Simulation summary

When MgHg6Te7 (#160) (-1.6% uniaxial strain parallel to [0001]) is calculated with DFT-PBEsol (remark: without LO-TO splitting), the top optical phonon is 256 cm⁻¹.
We ran DFT-PBEsol on AgInSn (#131) and found that its lowest optical phonon at the zone centre (negative if imaginary) is 46.86 cm⁻¹, its resistivity from phonons at 300 K (in the basal plane) is 11.50 μΩ cm, its resistivity from phonons at 300 K (along c) is 12.88 μΩ cm, its electron-phonon coupling constant λ is 0.581 and its electrons' mean free path at 300 K is 9.143 nm.
We ran GW (G0W0 from HSE06) on GeH3Cl (Cmc21) (at 6 GPa) and found that its calculated smallest direct gap is 7.400 eV.
We ran DFT-PBEsol on Ag2Sc2SeSTe2 (#1) (constrained to the Ag2In2SeSTe2 lattice) and found that its lowest optical phonon at the zone centre (negative if imaginary) is 25.81 cm⁻¹.
We ran r2SCAN+SOC on TaWTi2C4 (#160) and found that its energy of formation is -0.70 eV per atom.
When CaZnAuAl (Cmc21) is calculated with PET-OMat-S (machine-learned potential), the energy of formation is -0.52 eV per atom.
We ran vdW-DF3-opt1 on TiPdSi (#187) (constrained to the ScPdSi lattice) and found that its calculated band gap is 0.00 eV.
We ran DFT-PBEsol on LaRh2Zn3 (#191) (remark: without LO-TO splitting) and found that its top optical phonon is 247 cm⁻¹.